DFT results

With HSE06, we obtain for CdNb2O6 [P-31m] a computed energy band gap of 4.44 eV.